DFT results

crystal & space group & case & functional & work function Φ [eV] \\
\hline
(011)-oriented YNiCu surface & No. 63 & no spin & r2SCAN & 3.2 \\
(110)-oriented FeCoPt2 surface & No. 123 & - & r2SCAN & 4.7 \\
(40-1)-oriented NbW4 surface & No. 12 & - & r2SCAN & 4.7 \\
(100)-oriented TaNi5 surface & No. 12 & no spin & r²SCAN+rVV10 & 4.8 \\
(105)-oriented Sc5Sb4Se surface & No. 71 & - & r2SCAN & 3.9 \\
(010)-oriented La2Te5 surface & No. 63 & - & r²SCAN+D4 & 5.2 \\
Y4As2O & I4/mmm & (100) surface & r²SCAN+rVV10 & 3.1 \\
(01-15)-oriented V6MnGa surface & No. 166 & - & r2SCAN & 4.1 \\